DFT results

With GGA-PBEsol, we obtain for Nb3Ti3C4Si2 in P3m1 (remark: without LO-TO splitting) a highest zone-center phonon of 669 cm-1.